First-principles data

hexagonal La2O3, Sr_La–F_O complex
functional: r2SCAN
(2-/0) defect level above the top of the valence band: 4.32 eV

SrF2, Frenkel pair of F, fluorite-type
functional: HSE06
formation energy for well-separated, fully charged defects: 2.30 eV

Si, K_i, in the growth that favours it most
functional: r2SCAN with HSE06 band edges
defect formation energy E^f for a mid-gap Fermi level: 5.03 eV

NbCoP (space group Pnma), neutral Co vacancy, Co-rich
functional: r2SCAN
ΔE_f: 0.87 eV

zinc-blende SZn (space group #216), Al_Zn–Al_Zn complex
functional: HSE06
metastable (1+/2+) defect level above the top of the valence band: 3.24 eV
metastable (1+/2+) defect level below the bottom of the conduction band: 0.13 eV
metastable (0/1+) defect level above the top of the valence band: 2.79 eV
metastable (0/1+) defect level below the bottom of the conduction band: 0.58 eV

wurtzite CdS, Y_Cd, in the growth that favours it most
functional: r2SCAN+rVV10 with HSE06 band edges
remark: further charges may be stable
defect formation energy E^f for a mid-gap Fermi level: 0.26 eV

tetragonal AsMnO8Y2 (100) surface (space group #119), 2 O termination above Y2MnO4As
functional: r2SCAN+U
local moment on the manganese atoms nearest the surface: 1.52 μB

monoclinic CdCl8Y2 (space group #12)
functional: r2SCAN+rVV10
exfoliation energy per unit area: 12.1 meV/Å²
E_exfoliation: 50 meV atom⁻¹
single-layer ionisation potential: 7.88 eV
electron affinity of an isolated layer: 3.61 eV

TeOF2 (space group P21)
functional: r2SCAN+rVV10
theoretical energy band gap: 4.77 eV

MnSbS2Cl (space group Pnma)
functional: r2SCAN+rVV10
minimum antimony–sulfur bond distance d_min: 2.48 Å
minimum manganese–chlorine bond distance d_min: 2.49 Å
minimum manganese–sulfur bond distance d_min: 2.51 Å

tetragonal Ba3S5Zr (110) surface (space group #140), BaS2 termination above Ba2Zr2S4, from the bulk band edges
functional: r2SCAN+rVV10
valence band maximum below the vacuum level: 4.57 eV

TeZn, P interstitial migration, singly positive
functional: HSE06
remark: this method missed its lab check
activation energy for 3D migration: 0.87 eV